trigonal BaSi2 in P-3m1, -1.5% biaxial strain in the (0001) plane; DFT (PBE); lowest q = 0 optical phonon frequency ν_opt (minus sign if imaginary) 136.7 cm-1
titanium nitride, [001], [110] shear strain component = +1.5%; DFT (PBE); lowest q = 0 optical phonon frequency ν_opt (minus sign if imaginary) 502.6 cm-1